Simulation summary

When Cu₄La₃O₂P₄ [I4/mmm] (r2SCAN structure) is calculated with HSE06 hybrid DFT, the product of bulk resistivity and electron mean free path for current along a, with constant mean free path is 25.9 ×10⁻¹⁶ Ω m², the (ρ₀λ)_c, constant mean free path is 158 ×10⁻¹⁶ Ω m² and the ratio λ/⟨σ⟩ of mean free path to direction-averaged conductivity (constant λ) is 36.0 ×10⁻¹⁶ Ω m².